Simulation summary

| Crystal | Symmetry | Method | Isochoric specific heat capacity (298 K) [J/g·K] |
|---|---|---|---|
| AlVO3 | P21/m | r2SCAN+U | 0.670 |